Computed values

ordered Ge1.25Si1.75C in No. 1, neutral vacancy on the silicon sublattice (site 1 of 7), 32-atom cell by HSE -> density of states within about 0.4 eV of the Fermi energy 0.116 states/eV per atom
VFe4Pt5 in No. 123, (110) slab, 7.6 Å film by GGA-PBEsol (remark: doubtful) -> magnetization M 1.23 μB per atom
L12 CoPt3, (111) slab, 8.8 Å film by PET-OMat-S (machine-learned potential) -> specific surface energy 1.57 J/m²
cubic ZnS, substitutional cobalt on the zinc site, 25% Co by HSE (remark: doubtful) -> computed largest spacing between adjacent energy levels near the Fermi level 2.923 eV, computed E_gap (HOMO-LUMO) 2.923 eV; vs experiment: undoped ZnS (β, F-43m): band gap 3.54 eV (300 K)
Ti5Nb5Si6 in Cm, neutral Si vacancy (site 2 of 4), 48-atom cell, from the pure elements by MACE-MPA-0 (machine-learned potential) -> formation enthalpy 3.63 eV
InGaSSe in C2/m by rVV10 -> computed largest spacing between adjacent energy levels near the Fermi level 0.780 eV, computed E_gap (HOMO-LUMO) 0.780 eV
Hf3Zr4Sc5Co2Bi4 in No. 38 by MACE-MPA-0 (machine-learned potential) -> volume per atom 22.0 Å³ per atom
Ca2LaZn3 in No. 123 by GGA-PBEsol -> elastic modulus C33 63.88 GPa, elastic modulus C44 31.59 GPa, VRH Poisson's ratio 0.247, polycrystalline longitudinal elastic wave velocity v_l 3.923 km s⁻¹, polycrystalline shear wave velocity 2.275 km s⁻¹, θ_D^el 260.1 K
Ba4Al4P4ON in Cmmm by r2SCAN-L -> density of states within about 0.4 eV of the Fermi energy 0.331 states/eV per atom, Ba2Al2P2O–Ba2Al2P2N mixing energy (I4/mmm endmembers as reference) -12.80 meV atom⁻¹
Ba5Ga5Si in No. 187, substitutional antimony on the silicon site, 1 in 4 by HSE (remark: doubtful) -> substitution energy E_sub -2.31 eV
B3P2Sb in No. 156, substitutional tellurium on the phosphorus site (site 4 of 4), 1 in 16 by SevenNet-l3i5 (machine-learned potential) -> substitution energy E_sub 1.49 eV
Ca4Sn3GeN8 in R-3m, neutral N vacancy (next to 3 Ca and 3 Sn), 32-atom cell, from the pure elements by r²SCAN -> formation enthalpy 2.91 eV
NbAu4 in No. 139 by r²SCAN -> density of states within about 0.2 eV of the Fermi energy 0.475 states/eV per atom
GeSb4S7 in No. 164 by r2SCAN+rVV10 -> computed largest spacing between adjacent energy levels near the Fermi level 0.435 eV, computed E_gap (HOMO-LUMO) 0.435 eV
CsCl-type RuSi in No. 221, substitutional platinum on the silicon site, 1 in 16 by r2SCAN+rVV10 (remark: doubtful) -> substitution energy E_sub 2.42 eV
Mg6RhPt in No. 12, neutral vacancy on the rhodium sublattice, 32-atom cell by GGA-PBEsol -> average outward displacement of the defect's nearest neighbors -0.045 Å, largest host-atom relaxation distance 0.056 Å